{"formula": "α-cristobalite SiO2(101) with 4.9 single silanols per nm²", "case": "surface O atom (bonded to Si, and to Ga of the adsorbate; 0.3 Å below the adsorbate-free surface's top heavy atom) beside the adsorbed product of the step O-Ga(NMe2)2* + H → O-Ga(NMe2)(NMeCH2)* + H2 (earlier: Ga(NMe2)3 monomer binds at O-H and loses NMe2 as HNMe2), coverage 0.61 per nm²", "xc": "HSE06 ΔSCF on r2SCAN+rVV10 geometries", "remark": "its lab check passed, but had no case like this; the product may have lower forms", "O 1s core ionization energy (relative to the vacuum level of the surface with no adsorbate, calibrated using one experimental peak) [eV]": 536.82, "O 1s chemical shift referenced to the substrate's own O 1s line [eV]": -1.13}
{"formula": "am-HfO2 with a surface OH concentration of 6.7 per nm²", "case": "surface O atom (bonded to Hf, and to Ti of the adsorbate; 0.1 Å below the adsorbate-free surface's top heavy atom) beside the adsorbed product of the step O-H* + Ti(OiPr)4 → O-Ti(OiPr)3* + iPrOH, adsorbed at a surface density of 0.84 × 10¹⁴ per cm²", "xc": "PBEsol ΔSCF on r2SCAN+rVV10 geometries", "remark": "its lab check passed, but had no case like this; one small patch, and a learned potential made the glass; the product may have lower forms", "O 1s core ionization energy (relative to the vacuum level of the surface with no adsorbate, calibrated using one experimental peak) [eV]": 534.56, "O 1s chemical shift referenced to the substrate's own O 1s line [eV]": 0.05}
{"formula": "adsorbate-free 4H-SiC(11-20) surface", "case": "O atom (bonded to H and C, and to Si of the surface) of intact adsorbed EtOH, adsorbed at a surface density of 0.93 × 10¹⁴ per cm²", "xc": "PBEsol ΔSCF on r2SCAN+rVV10 geometries", "remark": "at best metastable, as a reacted form is lower", "O 1s core ionization energy (relative to the vacuum level of the surface with no adsorbate, calibrated using one experimental peak) [eV]": 539.14}
{"formula": "Al2O3(0001) (α phase, clean surface)", "case": "surface O atom (bonded to 3 Al, and to Si of the adsorbate; level with the adsorbate-free surface's top heavy atom) beside intact adsorbed SiH2, adsorbed at a surface density of 0.73 × 10¹⁴ per cm²", "xc": "HSE06 ΔSCF on r2SCAN+rVV10 geometries", "remark": "its lab check passed, but had no case like this; at best metastable, as a reacted form is lower", "O 1s core ionization energy (relative to the vacuum level of the surface with no adsorbate, calibrated using one experimental peak) [eV]": 536.31, "O 1s chemical shift referenced to the substrate's own O 1s line [eV]": 1.07}
{"formula": "bare AlN (10-10) substrate", "case": "O atom (bonded to C, and to Al of the surface; O-C 1.19 Å, O-surface Al 1.97 Å) of intact adsorbed CoCp(CO)2, adsorbed at a surface density of 1.08 × 10¹⁴ per cm²", "xc": "PBEsol ΔSCF on r2SCAN+rVV10 geometries", "remark": "its lab check passed, but had no case like this", "O 1s core ionization energy (relative to the vacuum level of the surface with no adsorbate, calibrated using one experimental peak) [eV]": 538.55}
{"formula": "hydroxyl-terminated hexagonal La2O3(0001) with a surface OH density of 10.0 nm⁻²", "case": "surface O atom (bonded to 2 La, and to Al of the adsorbate; accepting an H bond from O; 0.4 Å below the adsorbate-free surface's top heavy atom) beside the adsorbed product of the step O-H* + O-AlMe2* → (O)2AlMe* + CH4 (earlier: AlMe3 monomer binds at O-H and loses Me as CH4), adsorbed at a surface density of 0.83 × 10¹⁴ per cm²", "xc": "r2SCAN ΔSCF on r2SCAN+rVV10 geometries", "remark": "its lab check passed, but had no case like this; one of several forms of this termination; the surface is metastable, as it has a lower form; the product may have lower forms; a little less sure, as it converged slowly", "O 1s core ionization energy (relative to the vacuum level of the surface with no adsorbate, calibrated using one experimental peak) [eV]": 532.59}
{"formula": "hydroxylated (001) surface of anatase TiO2 with 4.7 terminal OH groups per nm²", "case": "surface O atom (bonded to 2 H and Ti; donating 2 H bonds to Cl; 0.4 Å above the adsorbate-free surface's top heavy atom) beside intact adsorbed TiCl4, adsorbed at a surface density of 0.78 × 10¹⁴ per cm²", "xc": "HSE06 ΔSCF on r2SCAN+rVV10 geometries", "remark": "its lab check passed, but had no case like this; the real surface's full reconstruction is left out; a bond of the surface opens", "O 1s core ionization energy (relative to the vacuum level of the surface with no adsorbate, calibrated using one experimental peak) [eV]": 539.96, "O 1s chemical shift referenced to the substrate's own O 1s line [eV]": 4.20}
{"formula": "Ru(0001), with a quarter layer of O in hcp hollows (2×2)", "case": "O atom (bonded to C and Si) of intact adsorbed (3-aminopropyl)triethoxysilane, coverage 0.57 per nm²", "xc": "r2SCAN ΔSCF on r2SCAN+rVV10 geometries", "remark": "its lab check passed, but had no case like this; the hole is probably overscreened in this small cell", "O 1s BE (vs. EF, one-point calibration to experiment) [eV]": 532.75}
{"formula": "surface-hydroxylated m-ZrO2(-111) (4.5 OH_br/nm²)", "case": "O atom (bonded to Mo; accepting an H bond from O) of intact adsorbed MoOCl4, adsorbed at a surface density of 0.75 × 10¹⁴ per cm²", "xc": "PBEsol ΔSCF on r2SCAN+rVV10 geometries", "remark": "its lab check passed, but had no case like this; a bond of the surface opens", "O 1s core ionization energy (relative to the vacuum level of the surface with no adsorbate, calibrated using one experimental peak) [eV]": 536.24, "O 1s chemical shift referenced to the substrate's own O 1s line [eV]": 1.42}
{"formula": "Mo(110) slab with a p(2×1) array of O adatoms in threefold-coordinated hollows (½ monolayer)", "case": "surface O atom (bonded to 3 Mo, and to Si of the adsorbate; 0.2 Å above the adsorbate-free surface's top heavy atom) beside the adsorbed product of the step SiH3(NiPr2) → SiH3* + NiPr2*, adsorbed at a surface density of 0.89 × 10¹⁴ per cm²", "xc": "PBEsol ΔSCF on r2SCAN+rVV10 geometries", "remark": "its lab check passed, but had no case like this; the product may have lower forms", "O 1s BE (vs. EF, one-point calibration to experiment) [eV]": 531.88}
{"formula": "(111) face of silicon whose topmost atoms each carry a single hydrogen atom", "case": "O atom (in C2H2F3O2; bonded to C, and to Si of the surface) of reacted CF3COOH (turned into C2H2F3O2 (with H from the slab, on Si)), adsorbed at a surface density of 0.87 × 10¹⁴ per cm²", "xc": "r2SCAN ΔSCF on r2SCAN+rVV10 geometries", "remark": "other products may be lower", "O 1s core ionization energy (relative to the vacuum level of the surface with no adsorbate, calibrated using one experimental peak) [eV]": 536.87}
{"formula": "hydroxylated rutile SnO2(110) slab, 4.7 terminal OH and 4.7 μ-OH per nm²", "case": "surface O atom (bonded to H and Sn, and to Ga of the adsorbate; donating an H bond to O; 0.1 Å above the adsorbate-free surface's top heavy atom) beside the adsorbed product of the step O-H* + GaEt3 → O-GaEt2* + C2H6, adsorbed at a surface density of 0.78 × 10¹⁴ per cm²", "xc": "HSE06 ΔSCF on r2SCAN+rVV10 geometries", "remark": "its lab check passed, but had no case like this; the product may have lower forms", "O 1s core ionization energy (relative to the vacuum level of the surface with no adsorbate, calibrated using one experimental peak) [eV]": 537.19, "O 1s chemical shift referenced to the substrate's own O 1s line [eV]": 1.16}